Computed values

Crystal & Symmetry & System & Functional & Remark & Result \\
\hline
Al₃Sc & #221 & free-standing (111) slab, 3.07 nm thick,, thickness: 13 atomic layers, adsorbate: H (ordered, top side only), coverage: 3.5 atoms/nm² & RPBE on rescaled r²SCAN geometries & this method missed its lab check on elements' work functions & WF (avg. of top and bottom faces) 4.11 eV \\
Al on Fe(100) in pseudomorphic registry & - & 1 atomic layer & r²SCAN+rVV10 & - & E_vac − E_F 3.86 eV; shortest distance between the first layer and substrate Fe atoms 2.46 Å; net Bader charge per atom of the first layer 0.95 e; magnitude of the Hirshfeld spin moment per top-layer atom 0.00 Bohr magnetons \\
one Li atom on free-standing graphene with a four-atom hole (one C and its three neighbours) & - & where it lands, in a periodic sheet of 68 atoms & r²SCAN+rVV10 & - & work function Φ from the vacuum level on the atom's side 4.54 eV \\
CoSi2 & Fm-3m & free-standing 3.07 nm thick (111) film, 30 atomic layers, both faces Si-terminated and cut 0.77 Å above the next Co layer, with 8.2 O atoms/nm² adsorbed in an ordered layer on the top face & PBEsol on rescaled r²SCAN geometries & this method missed its lab check on elements' work functions & WF (avg. of top and bottom faces) 6.03 eV \\
adlayer of MeCp on Sc/Si-terminated ScSi(010) (axes c < a < b) & - & slab area 1.16 × 10⁻¹⁴ cm² per cell & rev-vdW-DF2 & - & eΦ at an adsorbate coverage of 0.9 per nm² 3.07 eV; layer-averaged Bader charge of the adsorbates at a surface density of 0.9 nm⁻² -0.76 e; eΦ at an adsorbate coverage of 1.7 per nm² 3.20 eV; layer-averaged Bader charge of the adsorbates at a surface density of 1.7 nm⁻² -0.75 e; eΦ at an adsorbate coverage of 2.6 per nm² 3.27 eV; layer-averaged Bader charge of the adsorbates at a surface density of 2.6 nm⁻² -0.75 e \\
adlayer of hfac on Cu(111) & - & 1.41 nm² cell, hfac: hexafluoroacetylacetonate & rev-vdW-DF2 & a forced packing, past saturation & eΦ at an adsorbate coverage of 4.3 per nm² 6.86 eV; layer-averaged Bader charge of the adsorbates at a surface density of 4.3 nm⁻² -0.70 e \\
Ir & #225 & free-standing (111) slab, 4 nm thick,, 18 monolayers & RPBE on rescaled r²SCAN geometries & this method missed its lab check on elements' work functions & electron work function 5.35 eV \\
MoSi₂ & #139 & freestanding [001]-oriented nanowire, 0.77 nm in diameter,, 27 atoms/cell, cell formula Mo₉Si₁₈ & RPBE on rescaled r²SCAN geometries & this method missed its lab check on elements' work functions & electron work function 4.32 eV \\
Ti on Ta(100) in pseudomorphic registry & - & 1 atomic layer & r²SCAN+rVV10 & - & E_vac − E_F 3.36 eV; shortest distance between the first layer and substrate Ta atoms 2.77 Å; net Bader charge per atom of the first layer 0.61 e; magnitude of the Hirshfeld spin moment per top-layer atom 0.00 Bohr magnetons; d-band center of the top layer relative to the Fermi level 1.21 eV \\
pseudomorphic Zn on the bare Ti-face of TiN(111) & - & θ = 3 ML & r²SCAN+rVV10 & the slab's magnetism may be an artefact & E_vac − E_F 4.46 eV; shortest distance between the first layer and substrate Ti atoms 2.76 Å; net Bader charge per atom of the first layer -0.46 e; magnitude of the Hirshfeld spin moment per top-layer atom 0.00 Bohr magnetons \\
Br adsorbed on clean Au(100), coverage 3.0 nm⁻² & - & periodic surface cell, 1.34 nm² in area & RPBE//r²SCAN+rVV10 & r2SCAN+rVV10 missed its lab check on level shifts & φ 5.32 eV; Δφ vs. the unmodified surface 0.47 eV \\
Br adsorbed on clean Mo(110), coverage 1.2 nm⁻² & - & periodic surface cell, 0.84 nm² in area & r²SCAN+rVV10 & this method missed its lab check on level shifts & φ 4.53 eV; Δφ vs. the unmodified surface -0.13 eV \\
an adlayer of CH3 on Si/Ti-terminated Ti5Si3(0001) & - & 1.44 nm² cell & rev-vdW-DF2 & the surface itself rearranges; at best metastable in rev-vdW-DF2 & eΦ at an adsorbate coverage of 11.1 per nm² 3.74 eV; layer-averaged Bader charge of the adsorbates at a surface density of 11.1 nm⁻² -0.66 e \\
single K atom on freestanding graphene with a V3 defect & - & adsorption site, 69-atom periodic sheet & r²SCAN+rVV10 & - & work function Φ from the vacuum level on the atom's side 3.19 eV \\
overlayer of H atoms on ε-TaN(10-11) (N termination) & - & slab area 1.12 × 10⁻¹⁴ cm² per cell & rev-vdW-DF2 & - & eΦ at an adsorbate coverage of 14.3 per nm² 4.94 eV; layer-averaged Bader charge of the adsorbates at a surface density of 14.3 nm⁻² -0.24 e; eΦ at an adsorbate coverage of 17.9 per nm² 4.53 eV; layer-averaged Bader charge of the adsorbates at a surface density of 17.9 nm⁻² -0.27 e; eΦ at an adsorbate coverage of 21.4 per nm² 5.33 eV; layer-averaged Bader charge of the adsorbates at a surface density of 21.4 nm⁻² -0.23 e \\
an adlayer of MoCp on Mo/N-terminated β-Mo2N(001) & - & 1.08 nm² cell & rev-vdW-DF2 & - & eΦ at an adsorbate coverage of 0.9 per nm² 3.90 eV; layer-averaged Bader charge of the adsorbates at a surface density of 0.9 nm⁻² 0.25 e; eΦ at an adsorbate coverage of 2.8 per nm² 3.55 eV; layer-averaged Bader charge of the adsorbates at a surface density of 2.8 nm⁻² 0.00 e; eΦ at an adsorbate coverage of 3.7 per nm² 3.50 eV; layer-averaged Bader charge of the adsorbates at a surface density of 3.7 nm⁻² 0.05 e \\